Computed values

| crystal | symmetry | case | method | remark | binding energy of interstitial B to the vacancy (positive if they attract, without zero-point energy) [eV] | binding energy of interstitial B to the vacancy (positive if they attract, with zero-point energy from r2SCAN) [eV] |
|---|---|---|---|---|---|---|
| WN | No. 221 | V_N–B complex, B adjacent to 6 W | PBEsol on rescaled r²SCAN geometries | not checked against measurements; a site further from the vacancy may bind it more | 0.00 | 0.01 |